Simulation summary

[r²SCAN] PdSi (space group Pnma), freestanding [001]-oriented nanowire, 0.43 nm in diameter,, 6 atoms per repeat, as Pd3Si3 (remark: partly reconstructed from the ideal cut): electronic DOS per atom at the Fermi energy (smearing applied, Fermi energy in the bandgap) = 0.000 states/(eV atom)
[r²SCAN] Os2Al3 (space group I4/mmm), free-standing 0.67 nm thick (101) film, 11 atomic layers, both faces Al-terminated and cut 0.59 Å above the next Al layer: density of states at the Fermi level = 0.452 states/(eV atom)
[r²SCAN on PBEsol geometries] Ru (space group P6_3/mmc), molybdenum atoms randomly occupying ruthenium lattice sites, 12.0 per 100 lattice sites: density of states at the Fermi level = 0.75 states/(eV atom)
[RPBE on rescaled r²SCAN geometries] TaP (space group I41md), free-standing 0.57 nm thick (001) film, 4 atomic layers, unlike faces with the top one Ta-terminated, with 9 N atoms/nm² adsorbed in an ordered layer on the top face: N(EF) per atom of the conductor = 0.935 states/(eV atom)
[LDA on PBEsol geometries] Al (space group Fm-3m), randomly placed Ni atoms on Al sites, 2.9 per 100 lattice sites: density of states at the Fermi level = 0.41 states/(eV atom)
[r²SCAN] AuAl2 (space group Fm-3m), freestanding (111) thin film (t = 1.73 nm), 15 atomic layers, both faces Al-terminated and cut 0.87 Å above the next Au layer: density of states at the Fermi level = 0.401 states/(eV atom)
[r²SCAN on PBEsol geometries] TiSi (space group Pnma), randomly placed Ti atoms on Si sites, 6.2 per 100 lattice sites, or 12% of the Si sites, begun with parallel moments (remark: this functional tends to overestimate metals' moments; relaxed without spin): density of states at the Fermi level = 0.53 states/(eV atom)
[LDA on PBEsol geometries] Ni3Al (space group Pm-3m), aluminum atoms randomly occupying nickel lattice sites, 12.0 per 100 lattice sites, or 16% of the Ni sites, begun with parallel moments (remark: any ferromagnetism of this host is weak, and may not be real): density of states at the Fermi level = 0.42 states/(eV atom)
[r²SCAN on PBEsol geometries] Mo (space group Im-3m), iridium atoms randomly occupying molybdenum lattice sites, 12.0 per 100 lattice sites: density of states at the Fermi level = 0.72 states/(eV atom)
[GGA-PBEsol] LaSi2 (space group I4_1/amd), atomic site-swapping disorder, long-range order parameter 0.74, where 1 is ordered and 0 random (remark: from only two cells; the lattice partly rebuilt itself on relaxing; a cell changed shape, which a film might not allow; not fully relaxed): density of states at the Fermi level = 0.51 states/(eV atom), total energy per atom referenced to the perfect lattice = 0.181 eV atom⁻¹
[GGA-PBEsol] CuAl2 (space group I4/mcm), argon atoms randomly occupying aluminum lattice sites, 6.2 per 100 lattice sites, or 9% of the Al sites (remark: the lattice partly rebuilt itself on relaxing; a cell changed shape, which a film might not allow; not fully relaxed): density of states at the Fermi level = 0.32 states/(eV atom)
[PBEsol on rescaled r²SCAN geometries] Re (space group P63/mmc), free-standing 0.89 nm thick (0001) film, 4 atomic layers: density of states at the Fermi level = 0.615 states/(eV atom)
[RPBE on rescaled r²SCAN geometries] HfN (space group Fm-3m), free-standing 0.48 nm thick (110) film, 3 atomic layers: density of states at the Fermi level = 0.520 states/(eV atom)
[GGA-PBEsol] NiAl (space group Pm-3m), titanium atoms randomly occupying aluminum lattice sites, 11.8 per 100 lattice sites, or 24% of the Al sites: density of states at the Fermi level = 0.50 states/(eV atom)
[RPBE on rescaled r²SCAN geometries] MoP (space group P-6m2), free-standing 1.13 nm thick (11-20) film, 7 atomic layers, with 5.6 H atoms/nm² adsorbed in an ordered layer on the top face (remark: functionals differ widely on its moments): N(EF) per atom of the conductor = 0.742 states/(eV atom)
[RPBE on rescaled r²SCAN geometries] Al3Hf (space group I4/mmm), freestanding (001) thin film (t = 2.88 nm), D022 structure, 13 atomic layers, both faces Al-terminated: density of states at the Fermi level = 0.364 states/(eV atom)
[PBEsol on rescaled r²SCAN geometries] Ta2Si (space group I4/mcm), freestanding [001]-oriented nanowire, 0.64 nm in diameter,, 10 atoms per repeat, as Ta6Si4 (remark: functionals differ widely on its moments): electronic DOS per atom at the Fermi energy (smearing applied, Fermi energy in the bandgap) = 0.189 states/(eV atom)
[LDA on PBEsol geometries] Zr4Al3 (space group P6/mmm), random distribution of zirconium vacancies, 6.2 per 100 lattice sites, or 11% of the Zr sites, begun with parallel moments (remark: many defects may have changed form on relaxing; relaxed without spin): density of states at the Fermi level = 0.69 states/(eV atom)
[r²SCAN] TaN (space group Fm-3m), free-standing 2.92 nm thick (111) film, 23 atomic layers, both faces Ta-terminated: density of states at the Fermi level = 0.373 states/(eV atom)
[RPBE on rescaled r²SCAN geometries] Pt2Al3 (space group P-3m1), free-standing 0.85 nm thick (01-12) film, 12 atomic layers: density of states at the Fermi level = 0.393 states/(eV atom)
[PBEsol on rescaled r²SCAN geometries] Al3Sc (space group Pm-3m), freestanding [110]-oriented nanowire, 2.03 nm in diameter,, 110 atoms per repeat, as Al82Sc28 (remark: a slightly lower magnetic state may exist): density of states at the Fermi level = 0.596 states/(eV atom)
[LDA on PBEsol geometries] Al3Y (space group P6_3/mmc), atomic site-swapping disorder, long-range order parameter 0.75, where 1 is ordered and 0 random (remark: the lattice partly rebuilt itself on relaxing): density of states at the Fermi level = 0.44 states/(eV atom), total energy per atom referenced to the perfect lattice = 0.134 eV atom⁻¹
[RPBE on rescaled r²SCAN geometries] TiSi2 (space group Cmcm), freestanding (010) thin film (t = 4.96 nm), 36 atomic layers, both faces Si-terminated and cut 1.99 Å above the next Ti layer: density of states at the Fermi level = 0.330 states/(eV atom)
[PBEsol + non-self-consistent spin-orbit coupling on rescaled r²SCAN geometries] Al3Ir (space group P6_3/mmc), freestanding [0001]-oriented nanowire, 0.98 nm in diameter,, 38 atoms per repeat, as Al28Ir10 (remark: partly reconstructed from the ideal cut; run without spin, though it may be magnetic): density of states at the Fermi level = 0.537 states/(eV atom)
[r²SCAN] ScAl (space group Pm-3m), freestanding (110) thin film (t = 0.72 nm), 3 atomic layers: density of states at the Fermi level = 0.931 states/(eV atom)
[PBEsol on rescaled r²SCAN geometries] Al3Ti (space group I4/mmm), freestanding (001) thin film (t = 3.21 nm), D022 structure, 15 atomic layers, both faces Al-terminated: density of states at the Fermi level = 0.375 states/(eV atom)
[PBEsol on rescaled r²SCAN geometries] OsAl (space group Pm-3m), free-standing 1.91 nm thick (110) film, 9 atomic layers: density of states at the Fermi level = 0.787 states/(eV atom)
[LDA on PBEsol geometries] TiN (space group Fm-3m), randomly placed Ta atoms on Ti sites, 12.0 per 100 lattice sites, or 24% of the Ti sites: density of states at the Fermi level = 0.44 states/(eV atom)
[GGA-PBEsol] Ta2N (space group P-3m1), copper atoms randomly occupying tantalum lattice sites, 12.1 per 100 lattice sites, or 18% of the Ta sites: density of states at the Fermi level = 0.38 states/(eV atom)
[LDA on PBEsol geometries] amorphous Ru36Si24O40, melt-quenched (remark: its elements have begun to separate, so it may depend on the cell's size; a learned potential made the glass): N(EF) = 0.46 states/(eV atom)
[RPBE on rescaled PBEsol geometries] CoAl (space group Pm-3m), free-standing 1.47 nm diameter [111] nanowire, 74 atoms per repeat, as Al37Co37 (remark: functionals differ widely on its moments): density of states at the Fermi level = 0.746 states/(eV atom)
[PBEsol + non-self-consistent spin-orbit coupling on rescaled r²SCAN geometries] Ru2Si (space group Pnma), free-standing 0.8 nm thick (010) film, 4 atomic layers: density of states at the Fermi level = 0.550 states/(eV atom)